Simulation summary

According to a learned potential, Rh2CoGa (Fm-3m) has a height above the crystal of the lowest other structure that a search finds, as a learned potential alone relaxes both of 15 meV per atom. According to a learned potential, Li$_2$TmCuO$_4$ (C2/m) has a height above the crystal of the lowest other structure that a search finds, as a learned potential alone relaxes both of -32 meV per atom. At the a learned potential level, Zn$_2$PF (I$\bar{4}$2d) shows a height above the crystal of the lowest other structure that a search finds, as a learned potential alone relaxes both of -137 meV per atom. At the a learned potential level, Hg$_7$Sb$_2$ (R$\bar{3}$) shows a height above the crystal of the lowest other structure that a search finds, as a learned potential alone relaxes both of -6 meV per atom.